First-principles data

non-crystalline InGaZnO4, Ga atom (bonded to 5 O; 3.08 Å from the defect) at interstitial H (charge +1; as a hydroxyl; nearest metals Ga at 2.5 Å, In at 2.7 Å, In at 2.8 Å, Ga at 3.1 Å and In at 3.1 Å) | DFT-r2SCAN (remark: not checked against measurements; a learned potential made the glass; without the cell's charged background, about 0.2 eV higher per unit of positive charge; with the core hole its sign may differ) | initial-state ΔBE(Ga 1s) vs. the Ga mean in the defect-free film 0.02 eV | Ga 1s BE shift (initial state only, same atom, defective minus pristine) -0.01 eV